Computed values

Al$_3$Sc in Pm$\bar{3}$m, cubic, V_Al–N complex, nitrogen with 3 Al and 2 Sc in its coordination shell | PBEsol on rescaled r2SCAN geometries (remark: not checked against measurements) | binding energy of interstitial nitrogen to the vacancy excluding ZPE (positive for attraction) 0.62 eV | energy released when the vacancy captures an interstitial N atom (positive if exothermic, with r²SCAN zero-point correction) 0.61 eV
TiAl in P4/mmm, tetragonal, V_Ti–N complex, nitrogen with 2 Al and 3 Ti in its coordination shell | PBEsol on rescaled r2SCAN geometries (remark: not checked against measurements; run without spin, though r2SCAN would give the crystal moments; a site further from the vacancy may bind it more) | binding energy of interstitial nitrogen to the vacancy excluding ZPE (positive for attraction) -0.09 eV | energy released when the vacancy captures an interstitial N atom (positive if exothermic, with r²SCAN zero-point correction) -0.08 eV
AuAl$_2$ in Fm$\bar{3}$m, cubic, V_Al–N complex, N coordinated by 4 Al, one Au displaced from its lattice site onto the Al sublattice | RPBE on rescaled r2SCAN geometries (remark: not checked against measurements) | binding energy of interstitial nitrogen to the vacancy excluding ZPE (positive for attraction) 1.27 eV | energy released when the vacancy captures an interstitial N atom (positive if exothermic, with r²SCAN zero-point correction) 1.28 eV
TiSi in Pnma, N trapped at a vacancy of Ti, N next to 2 Si and 3 Ti | PBEsol on rescaled r2SCAN geometries (remark: not checked against measurements) | binding energy of interstitial nitrogen to the vacancy excluding ZPE (positive for attraction) 0.62 eV | energy released when the vacancy captures an interstitial N atom (positive if exothermic, with r²SCAN zero-point correction) 0.62 eV